DFT results

At the DFT-PBEsol level, the band of the symmetric Si-H stretch of SiH2 bonded to I and O (one mode per cell) at the reacting site before the step O-SiH2I* + H2O → O-SiH2(OH)* + HI (earlier: SiH2I2 binds at O-H and loses I as HI) on low-cristobalite SiO2(101) (single-silanol coverage: 4.9 nm⁻²) (1.6 nm² cell) shows a mean length of the stretching bonds of 1.488 Å.